DFT results

formula, system, method, remark, energy required to desorb the volatile reaction product [eV]
α-cristobalite SiO2(101) at 4.9 NH2/nm², "etch step (*O)3SiF + HF(g) + NH3(g) → (*O)2SiF2 + *OH + NH3(g) (HF breaking the Si-O back bond, with NH3 as the proton's relay), 1.63 nm² cell", HSE06-D3(BJ)//r2SCAN+rVV10 with a ωB97M-V cluster correction, "not checked against measurements; a better way to the gas may need less; the surface is metastable, as it has a lower form", 0.35